Nb diffusion in the Mo bulk; PBEsol (remark: the same calculation in r2SCAN missed its lab check); relative stability of substitutional Nb (energy above the lowest-energy Nb state there): 0.00 eV; energy difference between the substitutional Nb–vacancy pair on Mo sites and the most stable state of Nb there: 2.97 eV